a SiGe channel with an Al0.6Hf0.4O1.7 dielectric was studied in r2SCAN with hybrid band edges (remark: a learned potential made the glass; this method failed its lab check), where its electron barrier equals 2.112 eV and its hole barrier equals 3.82 eV.
ZrTe (11-20)/hexagonal ZnS (0001)A [4H polytype] was studied in r2SCAN+rVV10 with HSE06 band edges (remark: this method failed a lab check: a barrier's change between two metals on one substrate), where its electron barrier equals 1.54 eV and its hole barrier equals 1.90 eV.